DFT results

crystal & symmetry & system & method & result \\
\hline
Cs$_{2}$PtH$_{4}$ & P4$_{2}$/mnm & (100) surface plane, 6.1 Å thick & HSE12s & calculated E$_{g}$ (direct) 3.989 eV \\
3R beta-CuCNS & R3m & $\mathrm{Ge_{N}}$ center, 1 out of 13 & DFT (PBEsol) & energy of substitution 3.68 eV \\
YTaGe & P4/nmm & (100) surface plane, 4.0 Å thick & DFT (PBEsol) & surface energy γ 1.90 J m⁻² \\
V$_{4}$Ru$_{4}$Ni$_{5}$ & I4/m & (101) surface plane, 10.4 Å thick & DFT (r2SCAN) & calculated energy band gap 0.00 eV \\